First-principles data

compound & symmetry & case & method & remark & result \\
\hline
Mo(110) (clean surface) & - & reaction [C6H17N2Si]* + MoO2(acac)2 → acac* + [C6H17N2Si]MoO2(acac)* (MoO2(acac)2 = bis(acetylacetonato)dioxomolybdenum) at a full inhibitor layer of bis(dimethylamino)dimethylsilane (bound by SiMe2(NMe2)2 → SiC6H17N2* + ½ H2; 2.0 per nm²), 1.54 nm² surface unit cell, gas-phase pressure of 10 Pa & transition-state theory on r2SCAN+rVV10 & not checked against measurements; from a constrained structure, not a true saddle; the adsorbed precursor is ionized, so this holds only at about one per cell; the final products' energy is unknown; with estimated vibrations & log₁₀ of the net reaction rate per surface site (s⁻¹) at 150 °C, side reactions ignored -33.5; log₁₀ of the net reaction rate per surface site (s⁻¹) at 250 °C, side reactions ignored -28.1; log₁₀ of the net reaction rate per surface site (s⁻¹) at 350 °C, side reactions ignored -24.4 \\
isolated Si⁰–As⁰ atom pair & - & lowest electronic state found, relative to the separated-atom limit & scalar-relativistic LDA & not checked against measurements & interaction energy at a separation of 0.2 Å 8760.6 eV; interaction energy at a separation of 0.25 Å 5475.7 eV; interaction energy at a separation of 0.3 Å 3559.4 eV; interaction energy at a separation of 0.35 Å 2402.0 eV; interaction energy at a separation of 0.4 Å 1687.1 eV; interaction energy at a separation of 0.45 Å 1229.1 eV \\
CHC* → C2* + H* on Ru(0001) precovered with 5.9 N/nm² & - & 1.02 nm² of surface per periodic cell & rev-vdW-DF2 & this method missed its lab check on clean surfaces' barriers; the layer rearranges into a higher form than its reference, and a lower one may exist & activation barrier relative to the adsorbed reactant 1.76 eV; E$_{TS}$ − E(separately adsorbed products) 1.08 eV; ΔE$_{TS}$ relative to the clean surface (gas-phase reference for both) 1.31 eV \\
diamond cubic Si & Fd-3m & Ir on Si's site, charge 0, spin 1/2, about C3v symmetry, nucleus: Si with 1 Ir at 2.31 Å and 3 Si at 2.35 to 2.39 Å, 2.31 Å from the atom with the most spin, mean of 3 alike & HSE06 & - & local spin population from Voronoi analysis 0.048 electrons; p-projected spin magnetization within the atom's PAW sphere 0.004 electrons; atomic d spin population ρ$_{d}$ (PAW sphere) 0.007 electrons \\
amorphous HfF4 & - & reaction Hf(acac)3* + F* + Hacac(g) → Hf(acac)4* + HF(g) at a top Hf atom (originally bonded to 6 F), 1.39 nm² cell & RPBE//r2SCAN+rVV10 & not checked against measurements; a state may be metastable; crowded by its periodic images; includes a rearrangement of the surface; one site of one small amorphous model & energy of reaction for ligand uptake 0.97 eV \\
dissociative electron attachment to gas-phase ZnCl(OAc) producing ZnCl⁻ and OAc & - & - & r2SCAN-D4//ωB97X-D3(BJ) & not checked against measurements & thermochemical threshold at 0 K 1.97 eV \\
Ba-substituted perovskite SrTiO$_{3}$ (1 Ba on Sr sites per 8 formula units) & - & R3m phase, no external stress, a ≤ b ≤ c in pseudocubic notation & r2SCAN+rVV10 & this method missed its lab check; functionals disagree on how polar it is; the cell is polar, so this may be a frozen ferroelectric's response; omits the quantum motion that keeps real SrTiO3 non-polar & frequency of the soft mode polarized along a 77 1/cm; b-axis soft-mode frequency 77 1/cm; frequency of the soft mode polarized along c 77 1/cm; relative contribution of the soft mode to the lattice dielectric constant along a 0.78; soft-mode fraction of the ionic dielectric tensor component ε$_{ion}$,bb 0.78; soft-mode dielectric strength normalised to the sum over all polar phonons (E ∥ c) 0.78 \\
oxidation of the Si–Ge bond in the SiGe cluster model SiH$_{2}$(GeH$_{3}$)-GeH$_{3}$ by H$_{2}$O$_{2}$ in aqueous solution & - & alternative to the lowest reaction path found, via single-step oxidation, 3 extra explicit waters, c(etchant) = 1 mol/L & DLPNO-CCSD(T)/CBS//B3LYP-D4 plus ωB97M-V/SMD solvation & this method missed its lab check; ωB97M-V's barriers for Ge and SiGe are far above those from measured etch rates & largest free energy barrier at 25 °C measured from the reactants or any preceding minimum 141.1 kJ/mol \\
amorphous SiO$_{2}$ dried to 1.4 free OH per nm², with strained Si atoms exposed & - & reaction BuSH → SBu* + H* (by S-H scission, opening one of the surface's Si-O bonds; BuSH = butanethiol), cell footprint 1.45 nm² & ωB97M-V//r2SCAN+rVV10 with a CCSD(T) cluster correction & not checked against measurements; one patch of a glass that a learned potential made; the slab has a lower form & reaction energy from the separated reactants to the adsorbed products -1.96 eV \\
the gas-phase dissociative electron attachment e⁻ + GaH2(NH3) → GaH(NH3) + H⁻ & - & - & PBE0-D3(BJ)//ωB97X-D3(BJ) & not checked against measurements & thermochemical threshold at 0 K 1.38 eV \\
one zinc atom on an unsupported 1H-phase WSe$_{2}$ monolayer with one selenium vacancy on the upper side & - & at the first-order saddle point of the penetration path & r2SCAN+rVV10 & - & deformation energy, E$_{def}$, of the 2D sheet 5.03 eV \\
gas-phase ion-pair formation e⁻ + SnMe2(CF3) → SnMe2⁺ + CF3⁻ + e⁻ & - & - & B2GP-PLYP-D3(BJ)//ωB97X-D3(BJ) & not checked against measurements & thermochemical threshold at 0 K 7.64 eV \\
the aqueous cleavage of the Zn-O bond of Zn(OH)(H2O)2-OZn(OH)(H2O)2 (a cluster model of an oxide of In, Ga, Zn or Sn, such as IGZO or ITO) by HF & - & 3 further explicit waters, etchant at 1 mol/L, a path on which the metal first binds the new group & ωB97M-V/C-PCM//B3LYP-D4 & this method missed its lab check; includes the metal's uptake of water; the metal may hold too few waters; forms with a further bridge, which can be much lower, were left out & ΔG$_{RC}$ relative to isolated reactants (T = 25 °C) -28.0 kJ/mol; free energy of the Zn–F bond-forming transition state TS1 relative to the isolated reactants at 25 °C -26.4 kJ/mol; relative Gibbs energy ΔG of the intermediate (bond uncleaved, incoming non-water group bound to the metal, 25 °C, separated reactants as zero) -40.4 kJ/mol; ΔG(isolated reactants → transition state 2) for cleavage of the Zn–O bond at 25 °C -13.3 kJ/mol; relative free energy of the product complex (PC) at 25 °C, with the sum of the isolated reactants set to zero -32.4 kJ/mol \\
monoclinic ZrO$_{2}$ & No. 14 & N replacing O neighboring a vacant O site, charge 0, spin 1/2, on the O site with 4 Zr at a mean 2.21 Å and the O site with 3 Zr at a mean 2.09 Å, about C1 symmetry, nucleus: Zr with 6 O at 2.08 to 2.28 Å and 1 N at 2.21 Å, 6.23 Å from the atom with the most spin & HSE06 & not checked against measurements & e²qQ/h (⁹¹Zr) -29.0 MHz; η$_{Q}$ 0.25 \\
the reaction CH2C(O)CHNCHO* → OCHNCHCO* + CH2* on Cu(111) & - & - & r2SCAN+rVV10//rev-vdW-DF2 & not checked against measurements & reaction energy with each species adsorbed separately 1.41 eV \\
reaction of [Ag(H$_{2}$O)$_{5}$]⁺ with C$_{5}$H$_{7}$O$_{2}$⁻ in water yielding dissolved [Ag(C$_{5}$H$_{7}$O$_{2}$)(H$_{2}$O)] plus 4 H$_{2}$O & - & ligand, in any protonation state: acetylacetonate & ωB97M-V/C-PCM//B3LYP-D4 with no outer waters & the same calculation in ωB97M-V/SMD missed its lab check; a structure keeps a stray imaginary mode & log10 of the stability constant at 25 °C 8.2 \\
gas-phase ion-pair formation e⁻ + ZnEt(OH) → ZnEt⁺ + OH⁻ + e⁻ & - & - & CCSD(T)//ωB97X-D3(BJ) & not checked against measurements & thermochemical threshold at 0 K 9.64 eV \\
CH$_{2}$OH(ads) → CH$_{2}$(ads) + OH(ads) on TaSi$_{2}$(10-12) with Si termination & - & - & harmonic transition-state theory on RPBE//rev-vdW-DF2 & the surface itself rearranges & log10 k$_{b}$ (s⁻¹ per site, unit coverages) at 300 °C -3.5 \\
amorphous Si3N4 with 4.3 NH2 and 4.3 NH per nm², carrying the product of N-H* + Ru(EtCp)(dmpd) → N-Ru(EtCp)* + Hdmpd & - & reaction Ru(EtCp)* + H2 → RuH(EtCp)* + H* (with that H on an atom that held the fragment), 1.16 nm² cell & r2SCAN+rVV10 & not checked against measurements; its edge-sharing tetrahedra may be unusually reactive; one patch of a glass that a learned potential made; the precursor's own reaction is doubtful; the reference surface relaxed to a lower form; the slab has a lower form & reaction energy from the separated reactants to the adsorbed products -0.35 eV \\
YAG (Y3Al5O12) & Ia-3d & B on Al's site, on the 24d site with 4 O neighbours at a mean 1.77 Å & r²SCAN & the spin is unsure & unpaired-spin count for q = +1 1; unpaired-spin count for q = 0 0.0 \\
cristobalite-like GeSe$_{2}$ & No. 122 & La replacing Ge & r2SCAN+rVV10 & - & unpaired-spin count for q = +1 0.0; unpaired-spin count for q = 0 1; unpaired-spin count for q = -1 0.0 \\
W(110) (clean surface) & - & reaction Ru(tmm)(CO)3 → C7H5O3Ru* + H* (by C-H scission; Ru(tmm)(CO)3 = tricarbonyl(trimethylenemethane)ruthenium), cell footprint 1.13 nm² & r2SCAN+rVV10 & this method missed its lab check on barriers & transition-state energy relative to the separated reactants -5.78 eV \\
Cu$_{2}$O(100) at a bridging OH coverage of 5.6 nm⁻² (a proxy for the native oxide on Cu) versus amorphous HfO$_{2}$ at a surface OH coverage of 6.7 nm⁻² & - & initial uptake of tetrakis(dimethylamido)hafnium after the inhibitor butylphosphonic acid (100 Pa; a layer with a one-molecule gap in each cell wherever it stays), partial pressure of the precursor: 10 Pa & transition-state theory on HSE06-D3(BJ)//r2SCAN+rVV10 (no better than guessing on published processes) & r2SCAN+rVV10 missed its lab check on sticking probabilities; first steps on ideal surfaces, not a film's selectivity; one patch of a glass that a learned potential made; the limits are for a further step that takes 1 s or no time; this approach missed its lab check on selectivity; uptake on HfO2 may be too high; uptake on oxidised Cu is rough & lower-bound log₁₀ uptake-rate ratio, oxidised Cu/HfO$_{2}$, at 250 °C -30.9; lower-bound log₁₀ uptake-rate ratio, oxidised Cu/HfO$_{2}$, at 350 °C -27.2; log10 of the oxidized-Cu/HfO$_{2}$ uptake rate ratio, upper limit, at 250 °C -29.1; log10 of the oxidized-Cu/HfO$_{2}$ uptake rate ratio, upper limit, at 350 °C -24.2 \\
fluorinated In$_{2}$O$_{3}$(111) surface of the bixbyite phase at a F coverage of 3.4 nm⁻² & - & reaction In* + 3 F* + Si(CH3)3(OCH3)(g) → In vacancy + InF2(OCH3)(g) + SiF(CH3)3(g) at a top In atom (originally bonded to 3 O and 3 F), simulation cell with a 1.78 nm² cross-section parallel to the surface & r2SCAN+rVV10 & this method missed its lab check on which materials etch & overall reaction energy per atom removed 6.39 eV \\